Calculated properties

Calculations on an isolated Mg adatom at the B-type step (triangular microfacet) on Al(111) with r²SCAN+rVV10 yield a first-neighbor distance to Al at the foot of the step of 2.88 Å and a magnitude of the Hirshfeld-partitioned spin moment at the step foot of 0.00 μB.